Calculated properties

orthorhombic Ca3Pt2Bi3 [Cmcm, orthorhombic] by Meep, on r²SCAN+rVV10 => dense-line contrast of the mask 94.2 %, best focus (BF) difference between two pitches on the photomask 8.0 nm
Tb6RhCd5 [Immm] by Meep, on r²SCAN => dense-line contrast of the mask 93.7 %, best focus (BF) difference between two pitches on the photomask 11.3 nm
tetragonal GdIr2Ga2 [P4/nmm, tetragonal] by Meep, on r²SCAN => dense-line contrast of the mask 96.7 %, best focus (BF) difference between two pitches on the photomask 6.3 nm
Ru2Al3 [I4/mmm] by Meep, on r²SCAN => dense-line contrast of the mask 97.7 %, best focus (BF) difference between two pitches on the photomask 5.9 nm